ZB InP, silver-on-indium substitution, charge -2, defect conc. 1E20 cm-3, w/o free-carrier scattering by r2SCAN + T-matrix and Boltzmann transport (remark: this method missed its lab check on dopants that give free carriers; the defect's scattering is probably a little low; the change in the bonds probably reaches beyond the atoms calculated) → lattice thermal conductivity at 300 K with a boundary scattering length of 20 nm 3.77 W/m-K, lattice thermal conductivity at 300 K with a boundary scattering length of 100 nm 8.55 W/m-K, lattice thermal conductivity at 300 K with a boundary scattering length of 1000 nm 18.1 W/m-K
In3AlAs4 (space group P-43m), interstitial Co, an ordered alloy by r2SCAN+rVV10 (remark: a lower state may be missing) → unpaired electron count at charge +2 3, unpaired electron count at charge +1 2, on-site magnetic moment of Co in the +2 charge state, integrated over the PAW sphere 2.25 μ_B, on-site magnetic moment of Co in the +1 charge state, integrated over the PAW sphere 1.84 μ_B
a free-standing (110) film of 6 cation layers cut from tetragonal (P42/nmc) ZrO2, indexed on a 3.6 × 3.6 × 5.2 Å cell, with 2 × (O replaced by NH) on each face per 26 Å² cell by r2SCAN on r2SCAN+rVV10 geometries (remark: not checked against measurements; it may have no barrier to the lower form; only metastable) → E_surf (mean of both faces, relative to the crystal and free NH3 and H2O at 0 K) 3.03 J m-2, energy measured from bulk monoclinic (P21/c) and reservoirs of free NH3 and H2O at 0 K 912.8 meV per cation, substitution energy relative to the clean slab, per O replaced by NH, with NH3 as reactant and H2O as by-product (negative if exothermic) 0.952 eV
isolated neutral Mn–Ru diatomic system, lowest of the calculated electronic states by scalar-relativistic r2SCAN → ε_HOMO(R = 0.25 Å) -2.80 eV, ε_HOMO(R = 0.3 Å) -4.25 eV, ε_HOMO(R = 0.35 Å) -3.89 eV, ε_HOMO(R = 0.4 Å) -3.55 eV, ε_HOMO(R = 0.45 Å) -3.65 eV, ε_HOMO(R = 0.5 Å) -3.66 eV
amorphous InGaZnO4 of low density (4.75 g/cm³), Ga atom (bonded to 4 O; 3.28 Å from the defect) at an O vacancy (charge +2; the missing O was bonded to 2 In and 1 Ga; nearest metals In at 2.1 Å, In at 2.3 Å, Ga at 2.7 Å, Ga at 3.3 Å and Ga at 3.9 Å) by r²SCAN (remark: such values missed their lab check; a learned potential made the glass) → ⁷¹Ga quadrupole coupling constant (C_Q) 10.6 MHz, asymmetry ηQ of the quadrupole coupling tensor 0.56
free-standing (-101) slab of monoclinic (P21/c) HfO2 with 8 cation layers, after in-plane lattice relaxation, areas referred to the as-cut slab, bare surfaces by r2SCAN+rVV10 (remark: not checked against measurements) → avg. bond length of surface O (CN = 2) 2.00 Å, Bader partial charge averaged over surface oxygen atoms bridging 2 cations -1.26 e, avg. bond length of surface O (CN = 3) 2.10 Å, Bader partial charge averaged over surface oxygen atoms bridging 3 cations -1.30 e
trifluoroacetylacetone (enol) adsorbed on Si(100)-(2×1), with one OH and one H on each dimer, and every OH on the same side of the row, coverage 0.85 per nm², reacted: 1 of its O on 1 Si, 1 of its C on 1 Si, inserted into a surface bond, and in the surface 1 Si-Si bond opened by rev-vdW-DF2//r2SCAN+rVV10 (remark: not checked against measurements; other products may be lower) → reactive chemisorption energy, gas-phase reference (negative = exothermic) -0.98 eV
a shorted capacitor of wurtzite AlN (0001) between IrO2-ended SrIrO3(001) electrodes, 8 cation planes thick, cubic perovskite SrIrO3 strained to fit the film, single domain by TASK on r2SCAN+rVV10 geometries (remark: the same calculation in HSE06 missed its lab check; an electrode reconstructed; an interface reacted) → Schottky barrier for electrons ΦBn (P away from the contact) 4.35 eV, electron barrier height for polarization directed toward the interface 3.81 eV, p-type SBH (polarization away from the interface) 1.64 eV, p-type SBH (polarization into the interface) 2.19 eV
elementary step Mo(CH2CHCHCH2)2* + O* → Mo(CH2CHCHCH2)* + CH2CHCH(CH2)O* on Mo(110) by RPBE//rev-vdW-DF2 (remark: this method puts whole depositions too far uphill) → reaction energy with each species adsorbed separately 1.76 eV
H-transfer step from adsorbed CH3C(CH3)CH3 to the Ru(10-15) surface, CH3C(CH3)CH3* → CH3C(CH2)CH3* + H* by harmonic transition-state theory on r2SCAN+rVV10//rev-vdW-DF2 (remark: the same calculation in rev-vdW-DF2 missed its lab check on barriers) → decadic logarithm of the forward rate coefficient in s⁻¹ at 200 °C 12.8, decadic logarithm of the forward rate coefficient in s⁻¹ at 300 °C 12.9, decadic logarithm of the forward rate coefficient in s⁻¹ at 400 °C 12.9, log10 of the reverse rate constant in s⁻¹ at 300 °C, per site at unit coverages 5.4
indium gallium oxide (amorphous, 1 In per 5 Ga), Ga atom (neighbours O at 1.81, 1.82 and 1.87 Å; nearest metal Ga at 2.74 Å; 1.84 Å from the defect) at an O vacancy (charge +1; the missing O was bonded to 3 Ga; nearest metals Ga at 1.8 Å, Ga at 2.2 Å, Ga at 2.4 Å, Ga at 3.4 Å and Ga at 3.5 Å) by r²SCAN (remark: a learned potential made the glass; this form is never the stable one in HSE06) → s-channel spin population in the atom's projector augmented-wave sphere 0.037 electrons, p-electron spin moment of the atom within its PAW sphere 0.069 electrons, local d spin magnetization in the PAW sphere 0.020 electrons
2H-WS2, chromium-on-tungsten substitution, atoms exchanged with reservoirs of the pure elements by HSE (remark: a hybrid suits this metal reservoir poorly; not checked against measurements) → formation energy with the Fermi level at midgap 1.55 eV, favored charge state for the Fermi level at the gap center 0.00 e, formation energy (charge 0, Fermi level at VBM) 1.55 eV, formation energy (charge -1, Fermi level at VBM) 2.45 eV
clean (110)-oriented RuAl surface, Cl atom (bonded to H, and to Ru of the surface) of intact adsorbed HCl, areal coverage of 1.00 per square nanometer by PBEsol ΔSCF on r2SCAN+rVV10 geometries (remark: its lab check passed, but had no case like this; at best metastable, as a reacted form is lower) → Cl 2p3/2 core-electron binding energy (CEBE) from EF on a scale anchored to one measured line 200.63 eV
Cu in place of one Ni atom in the top plane of the ferromagnetic Ni(111) surface by rev-vdW-DF2 (remark: this method missed its lab check on pure metals) → incorporation energy of Cu in place of Ni with respect to crystalline Cu and ferromagnetic crystalline Ni -0.09 eV, energy of the impurity at this site relative to the same kind of site 4.0 Å deep (negative means more stable here) -0.28 eV
oxygen-deficient ferroelectric o-phase HfO2 (Pca2_1), uncompensated, O-site vacancy fraction 3.12%, (111)-oriented film, -2% biaxial strain, Hf32O62 supercell by DFT-LDA (remark: not checked against measurements) → tr(ε^S)/3 (static, relative) 20.5, static dielectric constant perpendicular to the film plane at constant strain 21.6, average ion-clamped dielectric constant ε∞ 5.58, long-axis (a) static dielectric constant, strain-clamped 18.6, εb at fixed strain (static) 22.3, ε33^S (static, polar axis c) 20.6
gas-phase reaction e + TaOF2 → TaOF + F⁺ + 2e by CCSD(T)//ωB97X-D3(BJ) (remark: not checked against measurements) → thermochemical threshold Eth(0 K) 23.97 eV
Na substituting for In in free-standing monolayer InSe by HSE (remark: a charge is only barely stable; such values missed their lab check) → (-1/-2) level relative to the valence band maximum 2.27 eV, (-1/-2) level's depth below the conduction band minimum 0.00 eV, (-1/-2) transition level referenced to vacuum -4.17 eV
gaseous CoF3, name: cobalt trifluoride by ωB97M-V//ωB97X-D3(BJ) (remark: a ground state's spin is unsure) → energy change on structural relaxation of the cation after vertical ionization -0.10 eV
solid Co(C8H7F3NO2)2 (C8H7F3NO2 has SMILES Cc1nc(C=C([O-])C(F)(F)F)oc1C), molecular crystal, space group P21/c, Z = 4 in the primitive cell by rev-vdW-DF2 (remark: this method missed its lab check on differences between like compounds; this functional's sublimation energies depend on the pseudopotentials) → ΔE_sub (static, no vibrations) 140.8 kJ mol⁻¹, ΔH_sub(298 K) estimated as ΔE_static − 2RT 135.9 kJ mol⁻¹, static sublimation energy without molecular relaxation 151.3 kJ mol⁻¹, energy change on relaxing an isolated molecule from its crystal geometry -10.5 kJ mol⁻¹
MgNi2-type NbZn2, geometry optimized at the r²SCAN level by PBEsol + Boltzmann transport with a constant relaxation time (remark: the same calculation in r2SCAN missed its lab check on Hall coefficients for a constant mean free path; the mean Hall coefficient's sign depends on the scattering that is assumed) → weak-field ordinary Hall coefficient at 295 K with the magnetic field along the a axis -1.93 ×10⁻¹⁰ m³/C, RH (ordinary, B → 0, B ∥ c, T = 295 K, negative if electron-like) -1.81 ×10⁻¹⁰ m³/C, orientationally averaged weak-field ordinary Hall coefficient at 295 K -1.89 ×10⁻¹⁰ m³/C
gas-phase dissociative ionization e⁻ + TiCp(NH2) → TiCp + NH2⁺ + 2 e⁻ by r2SCAN-D4//ωB97X-D3(BJ) (remark: not checked against measurements; a ground state's spin is unsure) → thermochemical threshold Eth(0 K) 15.25 eV
Zn on the Si site at the Σ11 (113)[1-10] symmetric tilt grain boundary of fluorite-structured CoSi2, solute coverage of 1.07 nm⁻² by r2SCAN + Landauer transport (remark: this method missed its lab check on pure metals' clean boundaries; may not be converged) → ΔRA relative to the clean boundary -0.43 fΩ m², ASR (area-specific resistance) 1.55 fΩ m², mean electron reflectivity 55.5 %, Landauer G/A 0.3570 ×10¹⁵ S/m²
amorphous In-Ga-Zn oxide (In:Ga:Zn = 1:3:6), Zn atom (bonded to 4 O; 2.97 Å from the defect) at interstitial H (charge -1; as a hydroxyl; nearest metals Zn at 2.4 Å, Zn at 2.5 Å, Zn at 2.6 Å, Ga at 2.6 Å and Zn at 3.0 Å) by r²SCAN (remark: such values missed their lab check; a learned potential made the glass; metals trap two of the electrons, and in HSE06 such forms are almost never as stable as charge +1; includes a lasting rearrangement of the glass) → ⁶⁷Zn NMR quadrupolar coupling parameter C_Q 21.9 MHz, asymmetry ηQ of the quadrupole coupling tensor 0.25
HfO2 in the polar orthorhombic Pca2_1 structure with La replacing 3.12% and Gd replacing 3.12% of the cations, charge-balanced by vacancies on 1.56% of the O sites, stress-free, one SQS (Hf30LaGdO63), homogeneous switching, polar layers become spacers and spacers become polar by GGA-PBEsol (remark: not checked against measurements) → E_reversed − E_initial (dopants fixed in place) 17.8 meV per formula unit, c-axis spontaneous polarization, half the polarization change on switching 48.5 μC/cm²